{"compound": "WMo3S8", "space_group": "P-6m2", "system": "neutral S vacancy (site 4 of 4), 48-atom cell", "method": "r2SCAN+D3(BJ)", "average outward displacement of the defect's nearest neighbors [Å]": -0.029, "maximum displacement of a host atom from its unrelaxed position [Å]": 0.041}
{"compound": "orthorhombic Sn3In3Ni5Rh", "space_group": "Pmm2", "system": "neutral Sn vacancy defect (VSn) (next to 3 In, 4 Ni and 2 Rh), 24 atoms per supercell", "method": "DFT (r2SCAN)", "average outward displacement of the defect's nearest neighbors [Å]": -0.037, "maximum displacement of a host atom from its unrelaxed position [Å]": 0.382}
{"compound": "tetragonal TiZrSi2Se2", "space_group": "P4mm", "system": "neutral Si-on-Se antisite (SiSe) (4-fold site), 24 atoms per supercell", "method": "DFT (r2SCAN)", "average outward displacement of the defect's nearest neighbors [Å]": 0.022, "maximum displacement of a host atom from its unrelaxed position [Å]": 0.051}
{"compound": "trigonal MoAlCN", "space_group": "P3m1", "system": "neutral Mo-on-Al antisite (MoAl), 36 atoms per supercell", "method": "DFT (r2SCAN)", "average outward displacement of the defect's nearest neighbors [Å]": 0.056, "maximum displacement of a host atom from its unrelaxed position [Å]": 0.255}
{"compound": "monoclinic Sr2N2Cl", "space_group": "C2/c", "system": "neutral N vacancy defect (VN), 30 atoms per supercell", "method": "DFT (r2SCAN)", "average outward displacement of the defect's nearest neighbors [Å]": -0.634, "maximum displacement of a host atom from its unrelaxed position [Å]": 0.634}
{"compound": "triclinic Ga4Ca", "space_group": "P-1", "system": "neutral Ga vacancy defect (VGa) (site 2 of 2), 25 atoms per supercell", "method": "DFT (r2SCAN)", "average outward displacement of the defect's nearest neighbors [Å]": -0.281, "maximum displacement of a host atom from its unrelaxed position [Å]": 0.370}
{"compound": "La4Ir3Cu", "space_group": "Pmm2", "system": "neutral Ir vacancy (site 2 of 3), 32-atom cell", "method": "DFT (r2SCAN)", "average outward displacement of the defect's nearest neighbors [Å]": 0.058, "maximum displacement of a host atom from its unrelaxed position [Å]": 0.129}
{"compound": "tetragonal ScSi2TaO8", "space_group": "I-4", "system": "neutral Ta-on-Si antisite (TaSi) (site 1 of 2), 24 atoms per supercell", "method": "DFT (r2SCAN)", "average outward displacement of the defect's nearest neighbors [Å]": 0.202, "maximum displacement of a host atom from its unrelaxed position [Å]": 0.209}
{"compound": "rhombohedral NiPtIr2La6", "space_group": "R3", "system": "neutral Ir vacancy defect (VIr) (next to 6 La and 1 Ni), 30 atoms per supercell", "method": "DFT (r2SCAN)", "average outward displacement of the defect's nearest neighbors [Å]": 0.091, "maximum displacement of a host atom from its unrelaxed position [Å]": 0.137}
{"compound": "hexagonal Al2Ti", "space_group": "P63/mmc", "system": "neutral Ti vacancy defect (VTi), 36 atoms per supercell", "method": "DFT (r2SCAN)", "average outward displacement of the defect's nearest neighbors [Å]": 0.028, "maximum displacement of a host atom from its unrelaxed position [Å]": 0.052}
{"compound": "Hg2OCl", "space_group": "C2/c", "system": "neutral Hg vacancy (5-fold site), 32-atom cell", "method": "DFT (r2SCAN)", "average outward displacement of the defect's nearest neighbors [Å]": 0.200, "maximum displacement of a host atom from its unrelaxed position [Å]": 0.810}
{"compound": "orthorhombic Ga3La3Ge", "space_group": "Imm2", "system": "neutral Ge vacancy defect (VGe), 35 atoms per supercell", "method": "DFT (r2SCAN)", "average outward displacement of the defect's nearest neighbors [Å]": -0.017, "maximum displacement of a host atom from its unrelaxed position [Å]": 0.136}